Computed values

rev-vdW-DF2 predicts that the band of the O-H stretch of weakly hydrogen-bonded OH bonded to Si (the lower in wavenumber of 2 such; 4 modes per cell) on SiO2(101) (α-cristobalite, 4.9 single silanols/nm²) (in-plane cell area of 1.6 nm²) (remark: such values missed their lab check in r2SCAN+rVV10) has an intensity-weighted average harmonic wavenumber of 3538 1/cm.